DFT results

compound & space group & case & method & remark & result \\
\hline
Hf3Ti5C2N4 & P1 & - & PET-OMAD-S (machine-learned potential) & - & bulk modulus B 199 GPa \\
Ir13AuRh2 & C2 & long dopant–dopant distance & r2SCAN+SOC & - & average DOS within approximately ±0.4 eV of the Fermi level 0.961 states/eV per atom \\
PtPd3Te5Se3 & P1 & - & rev-vdW-DF2 & - & average DOS within approximately ±0.4 eV of the Fermi level 0.461 states/eV per atom; ΔH_mix relative to PtPd3Te8 (C2/m) and PtPd3Se8 (C2/m) 7.945 meV per atom \\
Mo2SSe2Te & Cm & two-dimensional crystal, 2L & r2SCAN+D3(BJ) & - & hole effective mass (harmonic mean over directions) 3.401 m₀ \\
Sn3Ge2Si3 & Pmm2 & neutral antisite tin on the germanium sublattice (Sn_Ge) (site 1 of 2), 32-atom cell, chemical potentials of the pure elements & DFT (PBEsol) & - & ΔE_f 0.1 eV \\
In4Ga4Se7Te & P1 & neutral missing indium atom (v_In) (site 2 of 4), 32 atoms per supercell & v2-sregTM & - & calculated maximum gap around the Fermi energy 0.547 eV; calculated energy gap between occupied and unoccupied states 0.000 eV \\
HfTiO4 & Pnc2 & neutral Ti vacancy, 24-atom cell, from the pure elements & HSE06 hybrid DFT & - & ΔE_f 16.9 eV \\
GdNbO4 & C2/c & niobium-site rhenium (Re_Nb), x_Re = 25% & r2SCAN meta-GGA & - & total spin moment m_s of the cell 30 μ_B; largest local magnetic moment (spin contribution) 6.763 μ_B \\
ScPt6In & P4/mmm & - & MS-PBEl & - & average DOS within approximately ±0.4 eV of the Fermi level 0.579 states/eV per atom \\
La2Pd6Zn & P-3m1 & - & DFT-LDA & doubtful: it includes the strain energy of another functional's geometry & formation energy per atom -0.7 eV/atom \\
Fe4Zn3 & - & thin film exposing the (001) face, ~10 Å slab cut parallel to the {100} planes of the cubic parent structure & HSE06 hybrid DFT & doubtful & workfunction 4.1 eV \\
HfNH & F-43m & (110)-oriented surface, t_film = 8.7 Å & HSE06 hybrid DFT & - & film thickness t from the outermost nuclear positions 7.681 Å; min. internuclear distance 1.917 Å \\
SrIn2O4 & Fd-3m & oxygen-site sulfur (S_O), site fraction 1/16 & SCAN+rVV10 & doubtful: it includes the strain energy of another functional's geometry & substitution energy E_sub 2.0 eV \\
Hf3Zr3CN5 & Pmm2 & - & AM05 & - & average DOS within approximately ±0.4 eV of the Fermi level 0.267 states/eV per atom \\
H4Hg2N2BrCl & Pmm2 & - & DFT-LDA & - & arithmetic mean of the Voigt and Reuss shear moduli 12.03 GPa; Young's modulus E in the Hill approximation 33.33 GPa; maximum zone-centre phonon frequency ω_max of the modelled cell 3135 cm^-1; ν_VRH 0.386; aggregate compressional wave velocity V_P 3.204 km s⁻¹; shear sound speed (polycrystalline) 1.382 km s⁻¹ \\
HgInPSe & R3m & - & DFT (PBEsol) & - & calculated energy gap between occupied and unoccupied states 0.000 eV \\
KNa4I5 & Immm & (100)-oriented surface, t_film = 6.9 Å & HSE06 hybrid DFT & - & calculated direct band gap 3.840 eV \\
BaZn2 & Imma & barium-site lanthanum (La_Ba), site fraction 1/8 & r2SCAN meta-GGA & - & substitution energy E_sub -0.4 eV \\
InHBr & C2/m & - & HSE06 hybrid DFT & - & calculated energy band gap 2.5 eV \\
Pb2CdO2I2 & C2/m & sheet, 2 layers & r2SCAN meta-GGA & - & ionisation energy 5.8 eV \\
Mn2Fe5Al & I4/mmm & (100)-oriented surface, t_film = 5.8 Å & HSE06 hybrid DFT & - & average DOS within approximately ±0.2 eV of the Fermi level 0.340 states/eV per atom; spin polarization around the Fermi energy -5.76 %; largest local magnetic moment (spin contribution) 3.758 μ_B \\
Cu3Al & P3m1 & (11-20) surface, 4.0 Å film & r2SCAN meta-GGA & - & workfunction 4.6 eV \\
Mg2TeS & Cm & - & PET-OMAD-S (machine-learned potential) & - & θ_D from elastic constants 233.5 K \\
AgRa2ReS6 & Fm-3m & - & OFR2 & - & average volume per atom 23 Å³ per atom \\